Calculated properties

## BaCdTiSe₄ [P2₁/m]
DFT (PBEsol) results
cell length a: 6.271 Å
lattice parameter b: 7.275 Å
c: 8.748 Å
calculated density: 5.284 g cm⁻³
average nearest-neighbor distance ⟨d_NN⟩: 2.534 Å
lattice parameter β (conventional cell): 104.9 degrees

## Ni₆Cu₃Sn₂Sb [P-3m1]
DFT-LDA results
remark: doubtful: it includes the strain energy of another functional's geometry
heat of formation: -0.16 eV/atom

## ordered Ga₀.₅Al₀.₅Cl₂ [P2₁/c]
rVV10 results
heat of formation: -1.53 eV/atom

## Zr₃Te, (110)-cut slab, about 10 Å thick
HISS results
calculated E_g: 0.00 eV

## ordered Sn₀.₅Ge₀.₂₅Si₀.₂₅ [P-6m2], Sb on the Si site (Sb_Si), 1 in 8
SevenNet-0 (machine-learned potential) results
substitution energy E_sub: -0.05 eV

## zinc tantalate [P4₂/mnm], Re on the Ta site (Re_Ta), 1 in 8
r2SCAN meta-GGA results
net spin magnetic moment per cell: 2 μ_B

## ZrNi₂Cu [I4/mmm], (100) facet, 3.8 Å film
HSE06 hybrid DFT results
calculated E_g: 0.00 eV

## Ag₂In₂SiS₆ [Cc], Al on the Si site (Al_Si), 1 in 4
DFT-LDA results
remark: doubtful: it includes the strain energy of another functional's geometry
substitution energy E_sub: 0.11 eV

## GeSeTe [P21/m], sheet, 1 layer
r2SCAN meta-GGA results
ionization potential (IP): 4.58 eV

## indium antimonide-IV [Cmcm], Ir on the In site (Ir_In) (site 1 of 2), 1 in 12
MACE-MPA-0 (machine-learned potential) results
substitution energy E_sub: 0.62 eV

## Cs₄HBr₃ [Cmmm], Te on the Br site (Te_Br) (site 1 of 2), 8.33% Te
r2SCAN meta-GGA results
net spin magnetic moment per cell: 1 μ_B
largest atomic spin magnetic moment: 0.791 μ_B

## Cd8Se5Te3 [P3m1], neutral Cd vacancy (site 2 of 8), 48-atom cell, from the pure elements
PET-OMat-S (machine-learned potential) results
formation energy E_f: 2.03 eV

## SrAg₂SiTe₃Se [P1]
r2SCAN meta-GGA results
volume per atom: 29.6 Å³ per atom

## BaCa₂MgSi₂O₈ [P-3], Ga on the Si site (Ga_Si), 1 in 6
r2SCAN+rVV10 results
remark: doubtful: it includes the strain energy of another functional's geometry
substitution energy E_sub: 6.40 eV

## Zr₄C₂SbS [P-6m2]
PET-OMat-S (machine-learned potential) results
heat of formation: -1.12 eV/atom

## ditantalum silicide [Pnma], (100) facet, 10.1 Å film
DFT (PBEsol) results
γ_surf: 3.44 J/m^2